Simulation summary

PET-OMat-S (machine-learned potential) gives BaTiNiAs2 (I-4m2) a lowest optical phonon at the zone centre (negative if imaginary) of 81.45 cm⁻¹.